First-principles data

At the PET-OMAD-S+D3(BJ) (machine-learned potential) level, KCdSb [No. 194] shows a wavenumber of the lowest-lying optical phonon at the Brillouin zone centre (negative if imaginary) of -25.29 cm^-1.
At the PBEsol level, Li2TlGaTe4 [No. 82] (uniaxial strain ∥ [001]: -1%) shows a wavenumber of the lowest-lying optical phonon at the Brillouin zone centre (negative if imaginary) of 34.66 cm^-1.